crystal, symmetry, functional, result
TaV2Mo5, I4/mmm, PET-OMAD-S (machine-learned potential), Hill-averaged shear modulus G_H 70.54 GPa; modulus of elasticity (Hill average) 191.9 GPa; C11 318.9 GPa; C12 209.9 GPa; C13 154.2 GPa; C33 380.9 GPa
Ga1 In2 N3, "Pm, no. 6", GFN1-xTB (tight binding), Hill-averaged shear modulus G_H 36.60 GPa; modulus of elasticity (Hill average) 95.84 GPa; ν_VRH 0.309; Vickers hardness H_V from an empirical formula 5.527 GPa; polycrystalline longitudinal sound velocity 4.684 km s⁻¹; polycrystalline transverse sound velocity 2.461 km s⁻¹
Rh1 Si1 Zr1, "Pnma, no. 62", PET-OMAD-S (machine-learned potential), Hill-averaged shear modulus G_H 79.81 GPa; modulus of elasticity (Hill average) 206.9 GPa; ν_VRH 0.296; polycrystalline longitudinal sound velocity 5.925 km s⁻¹; polycrystalline transverse sound velocity 3.190 km s⁻¹; θ_D^el 423.6 K
Mo5 Ta3, "P4/mmm, no. 123", PET-MAD-S 1.6 (machine-learned potential), Hill-averaged shear modulus G_H 92.85 GPa; modulus of elasticity (Hill average) 238.8 GPa; C11 330.2 GPa; C12 112.4 GPa; C13 117.7 GPa; C33 319.6 GPa